Crystal & Space group & Case & Theory & Remark & Substitution energy [eV] \\
\hline
In$_{3}$Ga$_{3}$PAs$_{5}$ & Cm & point defect Zn$_{\mathrm{Ga}}$ (site 2 of 3), 1-in-9 replacement & hybrid DFT (HSE06) & doubtful & 0.96 \\
scandium nickel boride ScNi$_{2}$B & P3$_{2}$12 & point defect Fe$_{\mathrm{Ni}}$, 1-in-18 replacement & DFT (r2SCAN) & - & 1.28 \\
Sc$_{5}$ZrRh$_{6}$ intermetallic & C2/m & point defect Pd$_{\mathrm{Rh}}$ (next to 6 Sc and 2 Zr), 1-in-18 replacement & DFT (PBEsol) & doubtful & 0.32 \\
Ag$_{2}$Ga$_{2}$S$_{3}$Te & C2 & point defect Sn$_{\mathrm{Ga}}$, 1-in-8 replacement & DFT (r2SCAN) & - & 1.71 \\